Crystal  Space group  System  Method  Result  experimental value
MgGaAl(001)  I4₁/amd  -  DFT-r2SCAN  surface energy 0.5 J/m²  -
Cu₂CdCl₄  I4̄2m  temperature: 900, bands: hse06, carriers: electrons, doping: 19  phonons at Γ and the response to a field (r²SCAN)  static permittivity, as AMSET was given it 6.6; polar phonon's effective energy 20 meV  -
CuBSeS  Cc  -  Boltzmann equation in the hybrid HSE06  share of the lattice thermal conductivity that is tunnelling between modes at 300 K by the Boltzmann equation in HSE06 1.84 %; ratio of the best direction's lattice thermal conductivity to the worst's at 300 K by the Boltzmann equation in HSE06 1.24; lattice thermal conductivity in its worst direction at 300 K by the Boltzmann equation in HSE06 6.41 W/(m K); mean width of the phonons, as a share of their frequency, at 300 K by the Boltzmann equation in HSE06 1.78 %; mean lattice thermal conductivity in HSE06 at 300 K 7.17 W/(m K)  -
PdAu₂  C2/m  -  Eliashberg theory (on r²SCAN's linear response, with PBEsol's spin-orbit correction)  Sommerfeld coefficient γ in r2SCAN, with any correction for spin-orbit coupling 2.52 mJ/(mol K²); superconducting temperature by anisotropic Eliashberg theory in r2SCAN, with any correction for spin-orbit coupling 0.0 K; electron-phonon coupling λ 0.11; superconducting temperature by isotropic Eliashberg theory 0.0 K; product of λ and the phonons' mean square energy in r2SCAN, with any correction for spin-orbit coupling 17 meV²; logarithmic mean energy of the phonons that couple in r2SCAN, with any correction for spin-orbit coupling 9.9 meV  -
Ag₂HgSiSe₃S  Pmn2₁  -  DFT-HSE06  calculated least direct gap 1.28 eV; calculated band gap with spin-orbit coupling 1.24 eV; density 5.88 g/cm³; energy above competing phases 17 meV/atom  -
MgGaF₅  C2/c  -  r²SCAN0  net magnetic moment 0.0 μB per atom  -
Ba₅Sb₃  P6₃/mcm  -  DFT-r2SCAN  density 5.03 g/cm³; energy above competing phases -33 meV/atom; cohesive energy 3.48 eV/atom  density 5.25 g/cm³ (Mn5Si3 type, X-ray diffraction)
ordered Mg₀.₅Cd₀.₅Se  I4̄2d  -  DFT-r2SCAN  shear modulus 16 GPa; Young's modulus 44 GPa  -